Calculated properties

r2SCAN meta-GGA gives Sn substituting for Si in CdZn3Si2O8 [Imm2] (1 in 4) (remark: doubtful) a substitution energy of 3.05 eV.
PET-MAD-S 1.6 (machine-learned potential) predicts that the (100) surface of CrP2 [C2/m] (10.6 Å film) has a surface energy of 1.54 J/m².
GGA-PBEsol gives HfMoO4 [I41/amd] a net magnetic moment of 0.33 μB per atom.
HSE06+D3(BJ) gives NdOI [P4/nmm] a net magnetic moment of 1.00 μB per atom.
GGA-PBEsol predicts that a (110) surface slab of zirconium rhodium nitride Zr3RhN (about 9 Å thick (on the ordered crystal's own axes), with Ti for the outermost Zr) has a work function of 3.54 eV.
HSE06+D3(BJ) predicts that neutral antisite Se on the Sn sublattice (Se_Sn) (site 2 of 2) in tantalum titanium tin selenide TaTi2Sn2Se10 [P3m1] (45-atom cell, from the pure elements) (remark: doubtful: it includes the strain energy of another functional's geometry) has a formation energy of 1.95 eV.
r2SCAN meta-GGA gives a substitutional Ru impurity at the Y site (Ru_Y) in A-type yttrium(III) oxide [P-3m1] (1 in 12) a lattice constant a of 3.621 Å, a lattice constant c of 5.862 Å, a mean distance from the doped site to its 7 nearest neighbours of 2.330 Å and a change in volume per atom of -1.675 %.
v2-sregTM gives a (110) surface slab of Ir-Rh-Zn-Sn compound IrRhZnSn (about 9 Å thick) a density of states within about 0.2 eV of the Fermi level of 0.551 states/eV per atom.
r2SCAN meta-GGA gives CsTl2NbTe2Se2 [Fmm2] a volume of 37.4 Å³ per atom.
TASK predicts that the (10-10) surface of LuIrAl [P-62m] (17.9 Å film) has a work function of 2.77 eV.
GGA-PBEsol gives the titanium zinc germanide Ti2ZnGe3 [Amm2] (remark: without LO-TO splitting) a highest zone-center phonon frequency of 312 cm⁻¹.
PBEsol+SOC predicts that a neutral Zn-site vacancy (V_Zn) (site 3 of 3) in magnesium cadmium zinc oxide Mg4CdZn3O8 [Pm] (32-atom cell) has a net spin moment of the cell of 1.999 μB, a largest spin moment on one atom of 0.446 μB and a largest orbital moment on one atom, in size of 0.003 μB.
PET-OMat-S (machine-learned potential) predicts that B5PAs3Sb [R3m] has a bulk modulus of 124 GPa.
GGA-PBEsol predicts that a neutral F-site vacancy (V_F) (site 3 of 3) in cesium scandium fluoride CsSc2F7 [Cmmm] (30-atom cell, from the pure elements) has a formation energy of 5.82 eV.
HSE06 hybrid DFT gives the (100) surface plane of cesium bromide CsBr2 [I4/mmm] (12.2 Å film) a calculated smallest direct gap of 2.584 eV.
DFT-LDA gives K3Ba6Bi2SbO3 [C2/m] (remark: doubtful: it includes the strain energy of another functional's geometry) an energy of mixing from KBa2BiO and KBa2SbO in the P4/mmm structure of -0.003 meV/atom.
r²SCAN+D3(BJ)-ATM gives La4AgIn [P4/mmm] a formation energy of -0.27 eV per atom.
Experiment gives Fe (Im-3m) a work function of 4.81 eV. MGGAC predicts that the (11-20) surface of Fe [P6/mmm] (9.5 Å film) (remark: doubtful) has a work function of 5.15 eV.
r2SCAN meta-GGA gives a neutral Zr-site vacancy (V_Zr) in Zr-Cu-Ga compound ZrCuGa [F-43m] (48-atom cell) a mean outward shift of the defect site's first shell of neighbours of -0.956 Å and a largest shift of a host atom of 0.956 Å.
GGA-PBEsol gives MnFe6Ge6 [P6/mmm] an elastic constant C13 of 102.0 GPa, an elastic constant C33 of 336.4 GPa, an elastic constant C44 of 68.11 GPa, a largest spin moment on one atom of 3.637 μB, a Poisson's ratio (Hill average) of 0.300 and a longitudinal speed of sound in a polycrystal of 5.888 km/s.
r²SCAN+SOC gives the (11-20) surface plane of hafnium vanadium carbide HfV3C4 [R-3m] (6.0 Å film) (remark: doubtful: it includes the strain energy of another functional's geometry) a surface energy of 3.08 J/m².
As measured, Al4C3 (R-3m) has a band gap of 3.0 eV (approximate value). DFT-LDA predicts that rhombohedral aluminium carbide has a calculated widest gap near the Fermi level of 1.429 eV and a calculated gap between filled and empty levels of 1.429 eV.
HSE06 hybrid DFT gives a substitutional Cl impurity at the O site (Cl_O) (site 1 of 2) in sodium calcium tantalum oxide Na3Ca2TaO6 [Fddd] (1 in 12) a lattice constant a of 6.759 Å, a lattice constant b of 9.579 Å, a lattice constant c of 20.03 Å, a mean distance from the doped site to its nearest neighbour of 2.562 Å and a change in volume per atom of 5.710 %.
r2SCAN meta-GGA predicts that a (111) surface slab of MoO2 (molybdenum dioxide) (about 8 Å thick) has an ionization potential of 5.32 eV.
SCAN+rVV10 gives alpha-Ta2C [P-3m1] a density of states within about 0.4 eV of the Fermi level of 0.236 states/eV per atom.
r2SCAN meta-GGA predicts that a 2D form of AgSb2Te4 [R-3m] (1 layer) (remark: doubtful: it includes the strain energy of another functional's geometry) has a formation energy of -0.09 eV per atom.
r2SCAN meta-GGA gives Ta2Se [P4/nmm] a density of states within about 0.4 eV of the Fermi level of 0.550 states/eV per atom.
GGA-PBEsol gives the (110) surface of Ge2STe [P21/m] (6.6 Å film) an electron affinity of 4.12 eV.
HSE06 hybrid DFT gives Mn2GeBr6 [C2/m] (remark: doubtful: it includes the strain energy of another functional's geometry) a formation energy of -1.11 eV per atom.
HISS predicts that a neutral Al-on-Nb antisite (next to 1 Al, 3 Nb and 12 V) in Nb3V8Al [P3m1] (36-atom cell) has a density of states within about 0.4 eV of the Fermi level of 0.768 states/eV per atom.
SG4 gives a neutral native Tl interstitial (Tl_i) in Fr-Tl-In compound FrTl2In [P21/m] (32-atom cell) a density of states within about 0.4 eV of the Fermi level of 0.478 states/eV per atom.
DFT-LDA gives the (100) surface plane of KNi2Sb2P2 [Immm] (9.4 Å film) a density of states within about 0.2 eV of the Fermi level of 0.486 states/eV per atom.